Calculated properties

* Ba2Pt4Ga3Sb in C222, neutral Sb-on-Pt antisite (site 1 of 3), 30-atom cell, from the pure elements: PET-OMAD-S (machine-learned potential) formation energy 0.8 eV